First-principles data

| Crystal | Space group | Case | Functional | Calculated band gap [eV] |
|---|---|---|---|---|
| Al2Si2O7 | P21/c, no. 14 | (010) surface, 4.7 Å thick layer | HSE06 hybrid DFT | 5.70 |